* Ba$_{2}$FeCrO$_{5}$ in P4/nmm, tetragonal: r2SCAN+U density 5.99 g/cm³, energy above competing phases 95 meV/atom, states at Fermi level 0.06 per eV per atom
* La$_{5}$YGe$_{4}$ in Cc, monoclinic: r²SCAN (remark: the magnetic order is undecided) largest atomic moment 0.09 μB, magnetisation 0.01 T, size of the spin polarisation at Fermi level 10 %
* iron monoxide in P2$_{1}$/c, monoclinic: r2SCAN+U density 4.73 g/cm³; vs experiment: FeO (wüstite, NaCl type, Fm-3m): density 5.7 g/cm³ (iron-deficient Fe1-xO)
* Tl4SiO4 in P42/n: HSE06 computed least direct gap 2.66 eV, computed band gap with spin-orbit coupling 2.35 eV
* VPd$_{2}$ in Immm, orthorhombic, double counting: fixed, bands: r2scan, kelvin: 600: r2SCAN+DMFT at 600 K with a fixed double counting, paramagnetic paramagnet's gap by DMFT 0.0 eV, mass enhancement by DMFT 1.41, paramagnet's largest lasting local moment along one axis by DMFT 0.53 μB, largest instantaneous local moment along one axis by DMFT 2.03 μB
* Ta$_{7}$Si in C2/m, monoclinic: r²SCAN volume 17.4 Å³/atom
* MgSc2S4 in Fd-3m: diffusion Monte Carlo on cohesion (with LDA's fixed nodes, against r2SCAN) correction by diffusion Monte Carlo to the cohesive energy -0.14 eV per atom
* ZrTi$_{3}$CrMn$_{3}$Fe$_{4}$ in R3m, rhombohedral: r²SCAN net moment 0.87 μB/atom
* BaCoO2 in C2: r²SCAN largest atomic moment 2.30 μB, magnetisation 0.00 T, lead of parallel spins over the best other order -79 meV per magnetic atom
* Sc$_{2}$GaTiO$_{5}$ in Cm, monoclinic: r2SCAN+U energy of formation -3.20 eV/atom
* CrCo$_{3}$Ga$_{8}$ in P4/mmm, tetragonal: r²SCAN energy of formation -0.12 eV/atom
* (11$\bar{2}$0)-oriented V$_{2}$Mn$_{3}$Ga surface in P$\bar{3}$m1, trigonal: r²SCAN surface energy 1.91 J/m2
* (112)-oriented Ag$_{4}$TeO$_{5}$ surface in I$\bar{4}$m2, tetragonal: r²SCAN surface energy 0.64 J/m2
* CuSi$_{2}$ in P$\bar{3}$m1, trigonal: r²SCAN density 4.01 g/cm³, energy above competing phases 81 meV/atom, cohesive energy 4.36 eV/atom, states at Fermi level 0.11 per eV per atom
* CuZn2O3 in C2/c: r²SCAN computed least direct gap 1.02 eV
* Fe$_{2}$TcO$_{5}$ in P$\bar{3}$c1, trigonal, couplings: orders-hse06, transition: Néel, kelvin: 300: HSE06 fit to orders, Monte Carlo (remark: classical, and 908 K with the quantum factor) Néel temperature by the fit to orders in HSE06 605 K